Simulation summary

Task: estimate the r²SCAN+rVV10 result for the (110) tetragonal Ru₄FeIr₄ surface (I4/mmm) (thickness t = 11.3 Å).
Answer: electronic density of states near the Fermi level (within about 0.2 eV) 1.090 states/eV per atom, degree of spin polarisation around EF -1.87 % and largest atomic spin magnetic moment 3.002 μB

Task: estimate the PBEsol result for neutral interstitial lithium (Liᵢ) in orthorhombic CaFeGaO₄ (Cmcm) (28-atom cell, chemical potentials of the pure elements).
Answer: formation energy E_f -1.0 eV

Task: estimate the r²SCAN+rVV10 result for a neutral platinum vacancy (VPt) (next to 6 Se) in trigonal ordered SnPtS₁.₅Se₂.₅ (P3m1) (supercell of 48 atoms).
Answer: average outward displacement of the defect's nearest neighbors -0.172 Å and maximum host-atom displacement Δr_max 0.335 Å

Q: What does r2SCAN give for a germanium-for-aluminum substitution (GeAl) (site 3 of 4) in rhombohedral CdAl₄As₄S (R3m) (1-in-16 replacement)?
A: The substitution energy is 2.0 eV.

Task: estimate the vdW-DF2 result for tetragonal SrCa₂NSb (P4/mmm).
Answer: bulk modulus B0 51 GPa

Q: What does PBEsol give for tetragonal Sr₄BiTe₂Br (I4/mmm)?
A: The E_form is -1.6 eV per atom.

Q: What does r²SCAN+rVV10 give for BaCuO2 (P3121)?
A: The volume is 16 Å^3/atom.

Q: What does HSE06 give for a tin-for-aluminum substitution (SnAl) (site 4 of 4) in trigonal WMoCuAl₉ (P312) (1-in-27 replacement)?
A: The substitution energy is 0.8 eV.

Q: What does rev-vdW-DF2 give for the (100) surface of BaPt2Al2 (P4/nmm) (8.9 Å film) (remark: doubtful: it includes the strain energy of another functional's geometry)?
A: The surface energy is 1.0 J/m².

Task: estimate the N12 result for Ti2AlN (P63/mmc).
Answer: electronic density of states near the Fermi level (within about 0.4 eV) 0.469 states/eV per atom

Q: What does PBEsol+SOC give for a germanium-for-molybdenum substitution (GeMo) in monoclinic BaMoO₄ (C2/c) (1-in-4 replacement)?
A: The total spin magnetic moment of the cell is 1.999 μB, the largest atomic spin magnetic moment is 0.470 μB and the largest single-atom μ_orb (magnitude) is 0.002 μB.

Q: What does SevenNet-0 (machine-learned potential) give for orthorhombic TiCoAl (Cmcm)?
A: The E_form is -0.7 eV per atom.

Task: estimate the HISS result for the (110) surface of K3NbO2S2 (Fmm2) (6.9 Å film).
Answer: E_vac − E_CBM 1.9 eV

Task: estimate the r2SCAN result for a neutral C vacancy (site 8 of 8) in W3Si5C8 (Pm) (64-atom cell, from the pure elements).
Answer: formation energy E_f 1.2 eV

Task: estimate the r2SCAN result for a zirconium-for-hafnium substitution (ZrHf) (next to 2 C and 4 N) in tetragonal Hf₃CN₂ (P4/mmm) (1-in-24 replacement).
Answer: electronic density of states near the Fermi level (within about 0.4 eV) 0.241 states/eV per atom

Task: estimate the r²SCAN+rVV10 result for orthorhombic B₄PN₃ (Imm2).
Answer: average distance from P to its 3 nearest neighbors 1.775 Å